DFT results

gaseous Sc(C12H24N3)3 (C12H24N3 has SMILES CC(C)N=C([N-]C(C)C)N1CCCCC1), from the crystal structure (P-1, Z = 2, primitive cell), Ce-analogue packing assumed (hypothetical) by rev-vdW-DF2 → μ 0.12 D, average Sc-N bond distance 2.227 Å
clean (10-10)-oriented GaN surface, surface Ga atom (bonded to 3 N, and to F of the adsorbate; 0.1 Å below the adsorbate-free surface's top heavy atom; Ga-N 1.89 to 1.94 Å, Ga-adsorbate F 1.92 Å) beside intact adsorbed SiF4, adsorbed at a surface density of 1.01 × 10¹⁴ per cm² by HSE06 ΔSCF on r2SCAN+rVV10 geometries (remark: its lab check passed, but had no case like this; partly dissociated, with a bond stretched by over 18%) → binding energy offset of the gallium 2p3/2 photoemission peak from the substrate's own peak 1.21 eV
InGaZnO4 (space group P2/m), aluminum replacing zinc paired with the indium vacancy (Al(Zn)–V(In)), with an ordered cation distribution, In sublattice site surrounded by 6 O at 2.19 Å on average, net spin moment 2 μB when the charge is 0 and 1 μB when it is -1 by HISS (remark: one charge is never the lowest (negative U); the same atoms are lower as another defect; the spin is unsure; such values missed their lab check) → photoluminescence linewidth at 0 K for recombination of a conduction-band electron with the defect in charge state 0 0.54 eV
α-quartz SiO2(0001) with 9.7 geminal silanols per nm², after 9.7 exchanges per nm² of OH for F, one impact of a neutral 25 eV Ar atom, incident along the normal, aimed at a point 0.1 Å from the highest Si atom, on a line that passes 0.91 Å from F 1.3 Å above the top and 0.10 Å from Si at the top, slab at 0 K, depths below the host's highest atom, negative above it by r2SCAN molecular dynamics (remark: the total energy wasn't well conserved; one trajectory, not a mean) → projectile's kinetic energy 63.9 fs into the simulation 1.95 eV, projectile's kinetic energy 127.5 fs into the simulation 0.32 eV, projectile's kinetic energy 210.1 fs into the simulation 0.31 eV, projectile's kinetic energy 251.5 fs into the simulation 0.32 eV, projectile's kinetic energy 334.7 fs into the simulation 0.34 eV
amorphous In-Zn mixed oxide with a molar In-to-Zn ratio of 1:5, O atom (bonded to 4 Zn; 3.26 Å from the defect) at an O vacancy holding one H (charge +1; as H on metal; the missing O was bonded to 4 Zn; nearest metals Zn at 1.9 Å, Zn at 1.9 Å, Zn at 2.1 Å, Zn at 2.6 Å and Zn at 3.2 Å) by LAK on r2SCAN geometries (remark: such values missed their lab check; a learned potential made the glass; the sign means little, as η is near 1) → C_Q (e²qQ/h) of ¹⁷O 2.56 MHz
wurtzite-phase Ga0.67Sc0.33N(0001) layer between two copper (111) contacts held at the same potential, N = 8 cation planes, zigzag-chain ordering of the minority cation, face-centred cubic Cu strained to the film, sharp interfaces, monodomain, P-tail interface by r2SCAN+rVV10 (remark: not checked against measurements) → density of atomic contacts across the interface between film-side N and electrode-side Cu 16.4 per nm², minimum N(film)–Cu(electrode) interatomic distance d_min 1.94 Å, average N(film)–Cu(electrode) contact distance 2.15 Å, density of atomic contacts across the interface between film-side Ga and electrode-side Cu 12.9 per nm², minimum Ga(film)–Cu(electrode) interatomic distance d_min 2.67 Å, average Ga(film)–Cu(electrode) contact distance 2.84 Å
free-standing (101) slab of tetragonal (P42/nmc) Hf0.5Zr0.5O2 with 3 cation layers, indices defined for lattice constants 3.6, 3.6, 5.2 Å, hafnium and zirconium occupying alternate planes, double-sided adsorption with 4 H2O per side in a 45 Å² cell by HSE06 on r2SCAN+rVV10 geometries (remark: not checked against measurements; the bare film is only metastable; it may have no barrier to the lower form; sensitive to the arrangement of H; only metastable) → Δ(E_vac − E_VBM) relative to the bare film (bulk VBM, mean of the two faces) -1.78 eV
the gas-phase ligand exchange Ta(N(CH3)2)5 + Si2H6 → TaH(N(CH3)2)4 + CH3N(CH3)SiH2SiH3 by r2SCAN-D4//ωB97X-D3(BJ) (remark: not checked against measurements) → activation enthalpy at 298 K relative to the separated reactants on the singlet surface 39.8 kJ mol⁻¹
added oxygen atom in amorphous Pd80Si20, in one cell, at the most stable site, with nearby atoms Si 1.66, Pd 2.23, Pd 2.27, Pd 2.44 Å away by r2SCAN (remark: a learned potential made the glass) → O net atomic charge (Bader partitioning) -1.30 e, approximate partial atomic volume of oxygen 8.1 Å3, max. displacement u_max of the host atoms (reached by Pd) 0.37 Å
amorphous In-Zn mixed oxide with a molar In-to-Zn ratio of 1:3, Zn atom (bonded to 4 O at 1.94 to 2.19 Å), quenched sample no. 5, free of defects by r2SCAN with semicore states (remark: such values missed their lab check; a learned potential made the glass) → ⁶⁷Zn quadrupolar coupling constant C_Q 37.3 MHz
Ga3AlP4 (space group P-43m), chromium replacing aluminum (Cr(Al)), ordered phase of the alloy by r2SCAN → number of singly occupied orbitals in the +1 charge state 2, number of singly occupied orbitals in the 0 charge state 3, number of singly occupied orbitals in the -1 charge state 4, number of singly occupied orbitals in the -2 charge state 5, on-site magnetic moment of Cr in the +1 charge state, integrated over the PAW sphere 2.27 Bohr magnetons, on-site magnetic moment of Cr in the 0 charge state, integrated over the PAW sphere 2.72 Bohr magnetons
SiH3CH3(ads) → SiH2CH3(ads) + H(ads) on tetragonal MoSi2(110) (Mo/Si termination) by rev-vdW-DF2 (remark: an earlier saddle may be higher) → Si–H distance in the transition state, breaking bond 2.31 Å, modulus of the imaginary harmonic frequency of the transition structure on a rigid slab 119 cm⁻¹, net adsorbate charge at the transition state from Bader analysis -0.42 e, zero-point energy correction to the forward activation energy -0.02 eV
amorphous Ga-Zn mixed oxide with a molar Ga-to-Zn ratio of 5:1, O atom (neighbours Ga at 1.86 Å (which has 4 O), Ga at 1.90 Å (3 O), Ga at 1.92 Å (5 O); 3.07 Å from the defect) at an O vacancy holding one H (charge 0; as H on metal; the missing O was bonded to 3 Ga and 1 Zn; nearest metals Ga at 1.6 Å, Ga at 1.9 Å, Ga at 2.0 Å, Zn at 2.6 Å and Ga at 3.5 Å) by r2SCAN (remark: a learned potential made the glass; this form is never the stable one in HSE06) → l = 0 component of the spin population in the atom's PAW augmentation sphere 0.007 electrons, atomic p spin population (PAW sphere) 0.072 electrons
adsorbate-free Ti (0001) facet, surface Ti atom (bonded to H and 9 Ti, and to O of the adsorbate; 0.2 Å above the adsorbate-free surface's top heavy atom) beside reacted HCOOH (split into CHO2 (on Ti) and H (on Ti)), adsorbed at a surface density of 0.84 × 10¹⁴ per cm² by PBEsol ΔSCF on r2SCAN+rVV10 geometries (remark: its lab check passed, but had no case like this; other products may be lower) → BE(Ti 2p3/2) relative to the Fermi edge with single-line experimental calibration 454.01 eV, binding energy offset of the titanium 2p3/2 photoemission peak from the substrate's own peak 0.28 eV
NaCl-type MgO with 8 Be substituted for Mg per 16 formula units, lowest in energy of the arrangements tried, relaxed to σ_ij = 0, I41/a space group by r2SCAN+rVV10 (remark: not checked against measurements; the rock-salt cell is probably only metastable; the rock-salt cell is far from its ideal form) → VBM O fraction 0.94, VBM Be fraction 0.06, fractional contribution of oxygen to the conduction band edge 0.57, fractional contribution of magnesium to the conduction band edge 0.34, fractional contribution of beryllium to the conduction band edge 0.08
anatase (TiO2), fluorine replacing oxygen paired with yttrium replacing titanium (F(O)–Y(Ti)), charge +1, spin 1/2, about C2v symmetry, nucleus: O with 3 Ti at 1.92 to 1.99 Å, 2.69 Å from the atom with the most spin, mean of 4 alike by HSE06 (remark: a lower, rearranged state exists) → ¹⁷O isotropic hyperfine coupling constant -9.53 MHz, ¹⁷O dipolar hyperfine coupling T (A∥ = a_iso + 2T) -6.26 MHz, Voronoi spin population of the atom 0.035 electrons, local s-channel spin population (PAW-sphere projection) 0.001 electrons, PAW-sphere p spin population of the atom 0.031 electrons
Sb2Te3, Te primary knock-on atom (PKA), tetradymite structure, primary knock-on with 3 Sb bonds, 140 atoms at 0 K, r2SCAN+rVV10 cell, initial momentum along [0.68 -1 0.32 0.05], 28° from the nearest bonded neighbour, 1.2 Å impact parameter on the Te atom 4.1 Å ahead, recoil energy 18.8 eV, single run by r2SCAN molecular dynamics → PKA displacement at t = 80.44 fs 2.48 Å, PKA displacement at t = 116.43 fs 2.73 Å, PKA displacement at t = 180.17 fs 3.07 Å, PKA displacement at t = 262.5 fs 3.55 Å, PKA displacement at t = 397.5 fs 4.37 Å, PKA displacement at t = 592.5 fs 3.81 Å
SiHCl3* → SiCl3* + H* elementary reaction on Si-terminated MnP-type RhSi ((011) facet, axes b < a < c) with an Cl precoverage of 7.6 per nm², simulation cell of 1.58 nm² in the surface plane by optB88-vdW//rev-vdW-DF2 (remark: the same calculation in rev-vdW-DF2 missed its lab check on clean surfaces' barriers; the layer rearranges into a higher form than its reference, and a lower one may exist; it binds differently on the clean surface) → transition-state destabilization relative to the clean surface, both energies referenced to the gas (positive = less stable) 1.22 eV
In-doped SrZrO3 perovskite with 1 In on Zr sites and 1 interstitial hydrogen per 8 f.u., lowest in energy of the arrangements tried, cell shape and volume relaxed, space group P1 by r2SCAN+rVV10 (remark: not checked against measurements) → ECoN(Zr) 6, largest deviation of Zr from its ideal lattice site 0.14 Å, average In bond length 2.146 Å, min. In bond length 2.081 Å, ECoN(In) 5.9, largest deviation of In from its ideal lattice site 0.14 Å
zircon-type HfSiO4, aluminum replacing silicon paired with a silicon-on-hafnium antisite (Al(Si)–Si(Hf)), charge -2, spin 1/2, about C1 symmetry, nucleus: O with 1 Si at 1.59 Å and 1 Hf at 2.07 Å, 2.75 Å from the atom with the most spin by HSE06 → ¹⁷O isotropic hyperfine coupling constant -53.1 MHz, ¹⁷O dipolar hyperfine coupling T (A∥ = a_iso + 2T) -4.44 MHz, ¹⁷O quadrupole coupling constant -2.70 MHz, electric field gradient asymmetry parameter 0.21, Voronoi spin population of the atom 0.048 electrons, local s-channel spin population (PAW-sphere projection) 0.006 electrons
cobalt interstitial in amorphous Zr2Al2O7, for q = -1, averaged over cells with only the lowest-energy site of each counted by r2SCAN (remark: a learned potential made the glass) → Bader partial charge of cobalt 0.11 e, net spin moment 1 Bohr magnetons
phosphorus at a Σ7 (0001) twist boundary in hexagonal close-packed ruthenium, solute concentration per unit boundary area: 0.75 nm⁻² by RPBE (remark: the same calculation in r2SCAN missed its lab check) → E_seg at the most stable site (reference: most stable site in bulk Ru, negative = bound) -1.07 eV
substrate-free ZrO2 film with a thickness of 8 cation layers, cut parallel to the (101) plane of the polar Pca21 crystal, polar axis: c, adsorbed HF: 1 per face, cell area: 37 Å² by one-shot HSE06 on r2SCAN+rVV10 orbitals and geometries (remark: not checked against measurements; it may have no barrier to the lower form; sensitive to the arrangement of H; only metastable; the k-mesh can miss a band edge) → bulk-referenced electron affinity (positive polarization face) 1.88 eV, bulk-referenced electron affinity (negative polarization face) 3.83 eV
diffusion of the interstitial O along the coincidence interface of Al3Sc(111) with Ru(0001), 3:13 lattice match, 16.1° rotation, strains of 2.7% and 2.7% in Ru by r2SCAN (remark: this method missed its lab check; an idealized interface) → segregation energy relative to the same defect in bulk Al3Sc (negative = favourable) -0.57 eV